First-principles data

θ-Al2O3, vacancy–vacancy complex (VO–VAl), charge +1, spin 1, on the Al site with 4 O at a mean 1.77 Å and the O site with 3 Al at a mean 1.83 Å, about C1 symmetry, nucleus: Al with 6 O at 1.85 to 1.99 Å, 1.89 Å from the atom with the most spin, mean of 2 alike | r²SCAN on HSE06 geometries | aluminum-27 nuclear quadrupole coupling eQV_zz/h: 3.18 MHz | Voronoi atomic spin population ρ: -0.006 electrons
wurtzite AlN (space group P63mc), interstitial H, charge 0, spin 1/2, about C3v symmetry, nucleus: Al with 4 N at 1.88 to 1.90 Å, 3.96 Å from the atom with the most spin, mean of 3 alike | r²SCAN on HSE06 geometries (remark: this charge is never the stable one) | aluminum-27 nuclear quadrupole coupling eQV_zz/h: 1.75 MHz | Voronoi atomic spin population ρ: 0.012 electrons